Computed values

With PBEsol, we obtain for tetragonal Rh1 W5 in No. 123 (in the Cr₅Rh lattice) a bulk modulus of 858 GPa. Calculations on Cu2MnSnS4 in Fmm2 with r2SCAN yield a bulk modulus of 73 GPa. With r2SCAN, we obtain for monoclinic Os1 Si2 Zr2 in No. 12 a bulk modulus of 177 GPa. Calculations on orthorhombic Ge8 Nb1 V3 in No. 71 with PET-OMat-S (machine-learned potential) yield a bulk modulus of 133 GPa. Calculations on Ru7Pt in P-6m2 with GFN1-xTB (tight binding) yield a bulk modulus of 185 GPa. With r2SCAN, we obtain for orthorhombic Sn2 Ti1 in No. 70 (in the MoSn₂ lattice) a bulk modulus of 104 GPa. Calculations on tetragonal Ag1 Al1 S2 in No. 84 with WC (remark: doubtful: it relaxed to a cell whose proportions differ from the given one's by over 8%) yield a bulk modulus of 18 GPa. Calculations on tetragonal In1 Lu2 N1 Sc1 in No. 123 with PET-OMat-S (machine-learned potential) yield a bulk modulus of 97 GPa. Calculations on trigonal Bi1 Br6 Cd1 Rb1 in No. 149 (in the CsCdBiBr₆ lattice) with HSE06 yield a bulk modulus of 8 GPa. With r2SCAN, we obtain for trigonal As1 B6 P2 Sb3 in No. 156 a bulk modulus of 125 GPa. Calculations on Ga5Al2As3Sb4 in R3m with PET-OMAD-S (machine-learned potential) yield a bulk modulus of 54 GPa. Calculations on Gd3Ga5O12 in Ia-3d with PET-OMat-S (machine-learned potential) yield a bulk modulus of 151 GPa. As measured, it has a bulk modulus of 173.02 GPa (garnet, single crystal, 293 K, Hill average of single-crystal constants, adiabatic, ultrasonic pulse). With PBEsol, we obtain for Y6Co4AgAu in I4/mmm a bulk modulus of 91 GPa. Calculations on TaFeAgO6 in P312 with MACE-MPA-0 (machine-learned potential) yield a bulk modulus of 97 GPa. With PET-OMat-S (machine-learned potential), we obtain for monoclinic Co2 Lu2 Mg3 Y2 in No. 12 (C2/m configuration, 75% heteroatomic pairs) a bulk modulus of 46 GPa. Calculations on monoclinic In1 Pb1 Sb1 in No. 8 with PET-MAD-S 1.6 (machine-learned potential) yield a bulk modulus of 37 GPa.